Calculated properties

Ba2UCuO6 (Fm-3m) by optB88-vdW+U → volume 15.0 Å³ per atom